According to OFR2, Ag2Pd2SnSb (space group P4mm) has a volume of 18 Å³/atom.